Simulation summary

DD-r2SCANH with spin-orbit coupling predicts that RbSnF3 (R-3) has a bandgap difference (lowest direct − fundamental, DD-r2SCANH) of 0.31 eV.

DD-r2SCANH with spin-orbit coupling gives Ba2SiTe4 (P2_1/m, #11) a bandgap difference (lowest direct − fundamental, DD-r2SCANH) of 0.04 eV.

DD-r2SCANH with spin-orbit coupling predicts that CaZnO2 (Pnma) has a bandgap difference (lowest direct − fundamental, DD-r2SCANH) of 0.06 eV.

DD-r2SCANH with spin-orbit coupling predicts that Sr2CdP2 (Cmc2_1, #36) has a bandgap difference (lowest direct − fundamental, DD-r2SCANH) of 0.00 eV.

DD-r2SCANH with spin-orbit coupling predicts that Cd3BeTe4 (I-42m, #121) has a bandgap difference (lowest direct − fundamental, DD-r2SCANH) of 0.00 eV.

DD-r2SCANH gives xenotime-type ErAsO4 (remark: 4f levels left out) a bandgap difference (lowest direct − fundamental, DD-r2SCANH) of 0.00 eV.

DD-r2SCANH with spin-orbit coupling gives HgAsO3 (P-31m) a bandgap difference (lowest direct − fundamental, DD-r2SCANH) of 0.33 eV.

DD-r2SCANH with spin-orbit coupling gives Sc2Sn3O9 (P6_3/mcm, #193) a bandgap difference (lowest direct − fundamental, DD-r2SCANH) of 0.12 eV.

DD-r2SCANH with spin-orbit coupling gives zinc telluride (F-43m, #216) a bandgap difference (lowest direct − fundamental, DD-r2SCANH) of 0.00 eV.

DD-r2SCANH with spin-orbit coupling gives Tl2(SeO3)3 (P2_1/c, #14) a bandgap difference (lowest direct − fundamental, DD-r2SCANH) of 0.00 eV.

DD-r2SCANH with spin-orbit coupling gives zinc blende ZnO a bandgap difference (lowest direct − fundamental, DD-r2SCANH) of 0.00 eV.

DD-r2SCANH with spin-orbit coupling predicts that lithium hexafluoroniobate (R-3, #148) has a bandgap difference (lowest direct − fundamental, DD-r2SCANH) of 0.05 eV.

DD-r2SCANH with spin-orbit coupling predicts that Mg2HgZnSe4 (I-42m, #121) has a bandgap difference (lowest direct − fundamental, DD-r2SCANH) of 0.00 eV.

DD-r2SCANH gives cubic calcium metasilicate perovskite (Pm-3m, #221) a bandgap difference (lowest direct − fundamental, DD-r2SCANH) of 1.09 eV.

DD-r2SCANH with spin-orbit coupling gives Cu2WSe4 (I-42m) a bandgap difference (lowest direct − fundamental, DD-r2SCANH) of 0.23 eV.

DD-r2SCANH with spin-orbit coupling predicts that Ga2Al4O9 (P-3c1) has a bandgap difference (lowest direct − fundamental, DD-r2SCANH) of 0.04 eV.

DD-r2SCANH with spin-orbit coupling gives CuCd2InS4 (Pmn2_1, #31) a bandgap difference (lowest direct − fundamental, DD-r2SCANH) of 0.00 eV.

DD-r2SCANH with spin-orbit coupling predicts that K4Sn3Se8 (Ccce, #68) has a bandgap difference (lowest direct − fundamental, DD-r2SCANH) of 0.00 eV.

DD-r2SCANH with spin-orbit coupling predicts that Cd3ZnSe4 (P-43m, #215) has a bandgap difference (lowest direct − fundamental, DD-r2SCANH) of 0.00 eV.

DD-r2SCANH with spin-orbit coupling predicts that CuInSnS4 (Imma) has a bandgap difference (lowest direct − fundamental, DD-r2SCANH) of 0.14 eV.

DD-r2SCANH with spin-orbit coupling gives Pb2HfTiO6 (I4mm, #107) a bandgap difference (lowest direct − fundamental, DD-r2SCANH) of 0.47 eV.

DD-r2SCANH with spin-orbit coupling gives YWN3 (C2/c, #15) a bandgap difference (lowest direct − fundamental, DD-r2SCANH) of 0.14 eV.

DD-r2SCANH with spin-orbit coupling predicts that Cu2CdSiS4 (Pmn21) has a bandgap difference (lowest direct − fundamental, DD-r2SCANH) of 0.00 eV.

DD-r2SCANH with spin-orbit coupling gives K4SnSe4 (Pnma, #62) a bandgap difference (lowest direct − fundamental, DD-r2SCANH) of 0.00 eV.